Q: What does PBEsol on r2SCAN+rVV10 geometries give for a freestanding (010)-oriented ZrO2 thin film 4 cation layers thick, cut from the ferroelectric orthorhombic Pca2_1 phase (bulk P along [001], 2 surface oxygen per face per 27 Å² cell replaced, each by 2 fluorine atoms) (remark: not checked against measurements; it may have no barrier to the lower form; only metastable)?
A: The surface energy (mean of both faces, relative to the crystal and free HF and H2O at 0 K) is -0.92 J/m2, the energy relative to the bulk monoclinic (P21/c) phase and free HF and H2O at 0 K is -334.3 meV per cation, the energy change from the bare film (per O replaced by 2 F, taking up HF and giving off H2O, negative if favorable) is -2.188 eV and the magnitude of the difference between its faces' vacuum levels is 1.63 eV.

Q: What does r2SCAN meta-GGA give for an O atom (bonded to 2 In, 1 Ga and 1 Zn; 3.99 Å from the defect) at interstitial H (charge +1; as a hydroxyl; nearest metals In at 2.5 Å, In at 2.7 Å, In at 2.7 Å, Ga at 2.7 Å and Ga at 2.8 Å) in amorphous InGaZnO4 (remark: such values missed their lab check; a learned potential made the glass)?
A: The quadrupole coupling C_Q of ¹⁷O is -2.59 MHz and the field-gradient asymmetry η is 0.88.

Task: estimate the optB88-vdW//r2SCAN+rVV10 result for the reaction [C2H2N3]* + Ru(EtCp)2 → EtCp* + [C2H2N3]Ru(EtCp) (Ru(EtCp)2 = bis(ethylcyclopentadienyl)ruthenium) at a full inhibitor layer of 1,2,4-triazole (bound by triazole + OH* → C2H2N3* + H2O; 3.4 per nm²) on non-crystalline SiO2 with 4.1 surface OH groups per square nanometer (1.45 nm² supercell) (remark: not checked against measurements; one patch of a glass that a learned potential made; the slab has a lower form).
Answer: reaction energy (from the separated reactants to the separated products) 2.11 eV

Q: What does r2SCAN meta-GGA give for CoSi2 (space group Fm-3m) (fluorite-type structure, under a constant hydrostatic pressure of 4 GPa, in tension along [100], other stresses relaxed, stress and strain counted from the hydrostatic state) (remark: run without spin, though a magnetic state lies lower at the highest stress; past the first instability in r2SCAN)?
A: The distance between the Si-Si neighbours that the load stretches most (at 15% tensile strain) is 3.035 Å, the distance between the Si-Si neighbours that the load stretches most (at 17.5% tensile strain) is 3.101 Å, the distance between the Si-Si neighbours that the load stretches most (at 20% tensile strain) is 3.167 Å, the distance between the Si-Si neighbours that the load stretches most (at 22.5% tensile strain) is 3.233 Å, the distance between the Si-Si neighbours that the load stretches most (at 25% tensile strain) is 3.299 Å and the distance between the Si-Si neighbours that the load stretches most (at 27.5% tensile strain) is 3.365 Å.

Q: What does rev-vdW-DF2 give for a 3-atom Rh cluster on Si(111), with one CH3 on each top Si atom (lowest form found, unreacted with the surface) (remark: the same calculation in r2SCAN+rVV10 missed its lab check; may include a change of the surface itself; an atom lies within the surface; includes the cost of raising sunken adatoms to the surface)?
A: The binding energy per atom against isolated adatoms (positive if bound) is -2.08 eV.

Task: estimate the r2SCAN molecular dynamics result for a recoiling C atom in C (space group Fd-3m) (bonded to 4 C, 184-atom cell at 0 K, kicked along [-1 0.19 0], 47° from pointing at a bonded neighbour, on a line that passes 0.7 Å from the C atom 3.5 Å ahead, one trajectory after a recoil of 35.7 eV).
Answer: potential energy over the perfect crystal's (at 2.41 fs) 6.37 eV, potential energy over the perfect crystal's (at 3.47 fs) 10.62 eV, potential energy over the perfect crystal's (at 5.24 fs) 15.24 eV, potential energy over the perfect crystal's (at 7.22 fs) 17.87 eV, potential energy over the perfect crystal's (at 11.22 fs) 26.15 eV and potential energy over the perfect crystal's (at 16.85 fs) 27.27 eV

Task: estimate the transition-state theory on r2SCAN+rVV10 result for the reaction Ru(dmbd)(CO)3 → Ru(dmbd)(CO)2* + CO (Ru(dmbd)(CO)3 = tricarbonyl(2,3-dimethylbutadiene)ruthenium) on non-crystalline Al2O3 with 7.2 surface OH groups per square nanometer (1.11 nm² periodic slab, gas held at 10 Pa) (remark: this method missed its lab check on sticking probabilities; one patch of a glass that a learned potential made; the slab has a lower form).
Answer: log10 of the net rate per site in s⁻¹, ignoring competing reactions (150 °C) -9.2, log10 of the net rate per site in s⁻¹, ignoring competing reactions (250 °C) -7.8, log10 of the net rate per site in s⁻¹, ignoring competing reactions (350 °C) -6.8 and log10 of the net rate per site in s⁻¹, ignoring competing reactions (450 °C) -6.0

Q: What does rev-vdW-DF2 give for SiCl4 on the (0001) surface of ruthenium?
A: The zero-point energy change on adsorption is 0.01 eV, the net Bader charge on the adsorbate is -0.04 e, the work function change on adsorption (one adsorbate per 1.02 nm²) is -1.02 eV and the highest harmonic wavenumber of the adsorbate is 581 cm-1.

Q: What does harmonic transition-state theory on r2SCAN+rVV10//rev-vdW-DF2 give for the reaction dmap* → CH3N(CH3)CHCH(CH3)O* + H* on Si-terminated NiSi2(111) (dmap: 1-dimethylamino-2-propoxide) (remark: the same calculation in rev-vdW-DF2 missed its lab check on barriers; the barrier may be too low, as DFT didn't follow the whole path)?
A: The log10 of the forward rate constant in s⁻¹ (200 °C) is 0.0, the log10 of the forward rate constant in s⁻¹ (300 °C) is 2.5, the log10 of the forward rate constant in s⁻¹ (400 °C) is 4.3 and the log10 of the backward rate constant in s⁻¹ (300 °C, per site at unit coverages) is 5.6.

Task: estimate the r2SCAN+rVV10 result for the etch step (*Si)2Ge(OH)2 + H2O(g) + H2O(g) → (*Si)Ge(OH)3 + *SiH + H2O(g) (H2O breaking the Ge-Si back bond, with a second H2O as the proton's relay; once the site has reacted with 1 H2O) on Si0.5Ge0.5(100)-(2×1), with one H on each dimer atom (at the Ge that starts bonded to O at 1.79, O at 1.81, Si at 2.40 and Si at 2.41 Å, whose 2.40 Å bond breaks, 1.22 nm² cell) (remark: this method missed its lab check on barriers; one random arrangement of the alloy).
Answer: activation barrier (from the adsorbed state) 2.25 eV, transition-state energy (relative to the separated reactants) 1.13 eV and reverse barrier (from the adsorbed products) 1.61 eV

Q: What does r2SCAN meta-GGA give for an O atom (bonded to 2 In and 1 Zn; 3.44 Å from the defect) at an O vacancy (charge +2; the missing O was bonded to 1 In and 3 Zn; nearest metals Zn at 1.8 Å, Zn at 2.7 Å, In at 3.1 Å, Zn at 3.5 Å and Ga at 3.6 Å) in non-crystalline In–Ga–Zn oxide with [In]:[Ga]:[Zn] = 2:1:2 (remark: not checked against measurements; a learned potential made the glass; includes a lasting rearrangement of the glass; without the cell's charged background, about 0.2 eV higher per unit of positive charge; with the core hole its sign may differ)?
A: The initial-state O 1s binding-energy shift (relative to its element's mean in the defect-free film) is -0.40 eV and the initial-state O 1s binding-energy shift (relative to the same atom without the defect) is -0.18 eV.

Q: What does r2SCAN+rVV10 give for a slab model of the monoclinic HfO2 (110) surface (P21/c, free-standing, 8 cation layers) (clean surface) (remark: not checked against measurements; the k-mesh can miss a band edge)?
A: The ionisation energy (mean of both faces) is 6.09 eV, the electron affinity (mean of both faces) is 1.78 eV and the theoretical band gap (counting any surface states) is 4.31 eV.

Task: estimate the r2SCAN+rVV10 on r2SCAN geometries result for an extra Sb atom in organosilicate glass (SiCOH) with CH2 as a quarter of its bridges (charge 0, mean over cells) (remark: not checked against measurements; the glass is a bond-switching model; a lower path may be missing; an electronic state is unsure).
Answer: barrier to migrate 10 Å from its lowest site 2.02 eV

Task: estimate the r2SCAN-D4//ωB97X-D3(BJ) result for the gas-phase oxidative addition MoCp2 + H2O → MoHCp2(OH) (remark: the same calculation in ωB97M-V missed its lab check on activation energies).
Answer: activation enthalpy at 298 K (from separated reactants, singlet path) 28.3 kJ/mol

Q: What does HSE06 hybrid DFT give for wurtzite-structure ZnO containing 4.17 at.% lithium and 4.17 at.% boron relative to total cations (cell and ions relaxed to zero stress, single Zn44Li2B2O48 SQS cell) (remark: this method missed its lab check)?
A: The theoretical band gap (counting any defect levels) is 2.57 eV.

Task: estimate the r2SCAN meta-GGA result for the asymmetric 50.1° grain boundary (2 -3 0)/(-2 8 -7) (Σ39) in bcc Mo (remark: not checked against measurements).
Answer: grain boundary energy 2.18 J/m²

Task: estimate the r2SCAN meta-GGA result for a substitutional N impurity at the O site in β-gallium oxide (defect charge -1, O site with coordination number 4, local symmetry Cs).
Answer: bond length N-Ga (the shortest at the defect) 1.850 Å and net spin moment 0 μB

Q: What does r2SCAN+rVV10 with HSE06 band edges give for interstitial As in trigonal Te (space group P3121) (remark: a lower state may be missing; a further charge may be stable; this method missed its lab check)?
A: The lowest stable charge is -1 e.

Q: What does CCSD(T)//ωB97X-D3(BJ) give for gas-phase negative ion formation via e⁻ + NF2Br → NF2⁻ + Br (remark: not checked against measurements)?
A: The thermochemical threshold energy at 0 K is -0.07 eV.

Q: What does harmonic transition-state theory on rev-vdW-DF2 give for the reaction Ir(CH2CHCH)(CO)3* → Ir(CO)3* + CH2CHCH* on Al/Ir-terminated IrAl(110) (remark: this method missed its lab check on barriers)?
A: The log10 of the forward rate constant in s⁻¹ (200 °C) is 8.1, the log10 of the forward rate constant in s⁻¹ (300 °C) is 8.8, the log10 of the forward rate constant in s⁻¹ (400 °C) is 9.2 and the log10 of the backward rate constant in s⁻¹ (300 °C, per site at unit coverages) is 5.7.

Task: estimate the LAK with a full core hole on r2SCAN geometries result for an O atom (of a hydroxyl; neighbours Ga at 1.85 Å (which has 4 O), In at 2.11 Å (6 O); H at 1.003 Å; 1.0 Å from the defect) at interstitial H (charge +1; as a hydroxyl; nearest metals Ga at 2.5 Å, Ga at 2.5 Å, In at 2.6 Å, Ga at 2.9 Å and Ga at 3.3 Å) in non-crystalline In–Ga–Zn oxide with [In]:[Ga]:[Zn] = 1:2:1 (broadened by 1 eV, energy scale aligned to the experimental peak of ZnO) (remark: such values missed their lab check; a learned potential made the glass).
Answer: onset of the O K-edge absorption (where the cross-section reaches 0.25 Mb) 533.63 eV, centroid of the O K-edge absorption (over 528 to 548 eV) 540.03 eV, peak energy of the O K-edge absorption (1st of 3 peaks) 534.9 eV, peak energy of the O K-edge absorption (2nd of 3 peaks) 539.6 eV and peak energy of the O K-edge absorption (3rd of 3 peaks) 544.3 eV

Task: estimate the r2SCAN meta-GGA result for boron at the coincidence-lattice interface between Mo(110) and the Si-terminated (111) face of cubic 3C-SiC (solute substitution for Mo at a distance of 3.6 Å from the interface plane, one solute per 0.84 nm², 6:5 surface-cell coincidence, 19.5° rotation, strain on SiC 2.3% and 0.2%) (remark: not checked against measurements; an idealized interface, with no sites tried inside the SiC).
Answer: segregation energy from an interstitial site in bulk Mo (negative if bound) -1.44 eV

Q: What does ωB97M-V//ωB97X-D3(BJ) give for gaseous HfF4(NMe3) (name: tetrafluoro(trimethylamine)hafnium) (remark: the ion is at best metastable)?
A: The Hf 6s share of the extra electron's orbital in the relaxed anion is 42 %, the Hf 5d share of the extra electron's orbital in the relaxed anion is 34 %, the N 2p share of the extra electron's orbital in the relaxed anion is 6 %, the share of the extra electron's orbital in the relaxed anion that lies outside the free atoms' occupied shells is 14 % and the root-mean-square radius of the extra electron's orbital in the relaxed anion is 2.1 Å.

Task: estimate the rev-vdW-DF2//r2SCAN+rVV10 result for AsH3 adsorbed at the a-Si3N4 surface with 4.3 nm⁻² NH2 and 4.3 nm⁻² NH (molecularly adsorbed at 0.86 per nm²) (remark: not checked against measurements; one small patch, and a learned potential made the glass; the surface is metastable, as it has a lower form).
Answer: adsorption energy (negative if bound) -0.33 eV